Simulation summary

[HSE12s] ZrPdAuSn in F-43m, on the lattice of ZrPdCuSn (remark: without LO-TO splitting): ω_max(Γ) = 181 1/cm
[r2SCAN meta-GGA] CaBi2S3O in Cm (remark: without LO-TO splitting): ω_max(Γ) = 401 1/cm
[HSE12s] Cs3AgTe in P63/m (remark: without LO-TO splitting): ω_max(Γ) = 128 1/cm
[DFT (PBEsol)] Ta3AlC in Cmcm (remark: without LO-TO splitting): ω_max(Γ) = 700 1/cm
[DFT (PBEsol)] Y2Zr2GeSi in P4mm (remark: without LO-TO splitting): ω_max(Γ) = 270 1/cm
[DFT (PBEsol)] La6LuScO2 in Fm-3m, -0.5% equibiaxial strain in (001) (remark: without LO-TO splitting): ω_max(Γ) = 347 1/cm
[r2SCAN meta-GGA] GaAlN2 in R3m, +2% equibiaxial strain in (0001) (remark: without LO-TO splitting): ω_max(Γ) = 715 1/cm
[r2SCAN meta-GGA] PbGeSeTe in R3m (remark: without LO-TO splitting): ω_max(Γ) = 166 1/cm
[rVV10] BiN2F5 in Immm, at the lattice parameters of SbN2F5 (remark: without LO-TO splitting): ω_max(Γ) = 2322 1/cm
[r2SCAN meta-GGA] Sc3Y2GaN6 in P3m1, at the lattice parameters of Sc3In2GaN6 (remark: without LO-TO splitting): ω_max(Γ) = 714 1/cm
[DFT (PBEsol)] Ag5Sn in P-62m, -2% equibiaxial strain in (0001) (remark: without LO-TO splitting): ω_max(Γ) = 165 1/cm
[PET-MAD-S 1.6 (machine-learned potential)] delta1-molybdenum mononitride, shear strain of +2.25% between the [1-100] and [11-20] directions (remark: without LO-TO splitting): ω_max(Γ) = 405 1/cm
[r2SCAN meta-GGA] MnFe2Sn in Fm-3m (remark: not the ground state; doubtful; without LO-TO splitting): ω_max(Γ) = 253 1/cm
[r2SCAN meta-GGA] TlGaAl3As5 in Imm2 (remark: without LO-TO splitting): ω_max(Γ) = 380 1/cm
[MACE-MPA-0 (machine-learned potential)] InZn2 in R-3m (remark: without LO-TO splitting): ω_max(Γ) = 151 1/cm
[PET-OMAD-S (machine-learned potential)] KSr2NSe in P4/mmm (remark: without LO-TO splitting): ω_max(Γ) = 353 1/cm
[r2SCAN meta-GGA] Pt5GaP in P4/mmm, uniaxial strain ∥ [110]: -4.5%, transverse dimensions constant (remark: without LO-TO splitting): ω_max(Γ) = 391 1/cm
[DFT (PBEsol)] LiMgTlO3 in Imm2 (remark: without LO-TO splitting): ω_max(Γ) = 556 1/cm
[DFT (PBEsol)] copper aluminum ditelluride (CuAlTe2) in R3m (remark: without LO-TO splitting): ω_max(Γ) = 362 1/cm
[DFT (PBEsol)] K4CaSnSe2Te2 in Pm (remark: without LO-TO splitting): ω_max(Γ) = 253 1/cm
[PET-OMat-S (machine-learned potential)] Ca4PtPd in C2/m (remark: without LO-TO splitting): ω_max(Γ) = 187 1/cm
[PET-OMAD-S (machine-learned potential)] Cd2Zn4S3Se3 in P3m1, +1% biaxial (10-10) strain at constant perpendicular cell length (remark: without LO-TO splitting): ω_max(Γ) = 312 1/cm
[DFT (PBEsol)] NaLa2RbTe4 in P2/m (remark: without LO-TO splitting): ω_max(Γ) = 152 1/cm
[r2SCAN meta-GGA] PbCO2Cl in C2/m, -2% equibiaxial strain in (010) (remark: without LO-TO splitting): ω_max(Γ) = 1651 1/cm
[MACE-MPA-0 (machine-learned potential)] Ta4SnC2As in P-6m2 (remark: without LO-TO splitting): ω_max(Γ) = 525 1/cm
[r2SCAN meta-GGA] cobalt diboride (CoB2) in P63/mmc (remark: without LO-TO splitting): ω_max(Γ) = 699 1/cm
[MACE-MPA-0 (machine-learned potential)] WNi4 in I4/mmm, on the lattice of WRh4 (remark: without LO-TO splitting): ω_max(Γ) = 146 1/cm
[r2SCAN meta-GGA] Cd2STe in I-42d (remark: without LO-TO splitting): ω_max(Γ) = 266 1/cm
[DFT (PBEsol)] RbCuCl2 in P4/nmm (remark: without LO-TO splitting): ω_max(Γ) = 261 1/cm
[PET-OMat-S (machine-learned potential)] Ir2CdAl in P4/mmm (remark: without LO-TO splitting): ω_max(Γ) = 334 1/cm
[PET-OMat-S+D3(BJ) (machine-learned potential)] AlVO4 in F-43m (remark: without LO-TO splitting): ω_max(Γ) = 1020 1/cm
[DFT (PBEsol)] Ta2CAs in R3m (remark: without LO-TO splitting): ω_max(Γ) = 629 1/cm